vdW-DF gives Pd5SnPb in P4/mmm a mean density of states in a window of roughly ±0.2 eV centred on E_F of 0.267 states/eV per atom. When unstrained TiO2 (anatase, I41/amd) is measured, the hole mass is 0.8 m_e. PBEsol predicts that brookite TiO2 in Pbca (+1.5% biaxial strain in the (001) plane) has a hole effective mass (harmonic mean over directions) of 1.533 m_e, a strain-induced change in total energy of 4.283 meV per atom and an average in-plane stress (tensile positive) of 4.597 GPa. SCAN0 gives Mg3Nb2S8 in C2/m a theoretical energy gap of 3.54 eV. r²SCAN+rVV10 predicts that Hf2FePtSb2 in I-42d (-1.2% biaxial strain in the (001) plane) has a V/N of 19.4 A^3/atom. rev-vdW-DF2 gives Ta2WTiSe8 in P-6m2 a V/N of 21.8 A^3/atom. HSE06 predicts that Mg2AsN3 in Cmc21 (+3.38% shear strain between [100] and [001]) has a mean nearest-neighbour distance of 1.872 Å, a smallest first-neighbour distance of arsenic of 1.754 Å and a longest As bond length in the first coordination shell of 1.851 Å. mBEEF gives YScGa2O6 in P-3 (remark: doubtful: it includes the strain energy of another functional's geometry) an E_form of -3.01 eV per atom. PBEsol predicts that Ba2UCoO6 in Fm-3m has a V/N of 14.1 A^3/atom. MACE-MPA-0 (machine-learned potential) gives CuAu6Al in P4/mmm a bulk modulus K of 128 GPa. r²SCAN gives alpha-SrSiO3 in C2/c (+1.2% uniaxial strain along [010]) a longest Sr bond length in the first coordination shell of 2.760 Å and a mean strain normal to the load axis of -0.325 %. PET-OMat-S+D3(BJ) (machine-learned potential) gives MgSc2S4 in R-3m a frequency of the lowest Γ-point optical mode (negative values denote imaginary frequencies) of 23.60 1/cm. r²SCAN gives CdCu in P4/mmm a mean density of states in a window of roughly ±0.2 eV centred on E_F of 0.244 states/eV per atom and an average v_F of 14.33 10⁵ m/s.